Task: estimate the learned potential, on a structure that it relaxed and DFT didn't result for Pd₄As₃Te₂ (0001) (R3m, No. 160).
Answer: O adsorption energy from a machine-learned potential (structure relaxed with the same potential) 2.27 eV, OOH adsorption energy from relaxation with a machine-learned potential 4.77 eV and ΔE_ads(O) − ΔE_ads(OOH) (MLIP energies, MLIP-relaxed geometry) -2.50 eV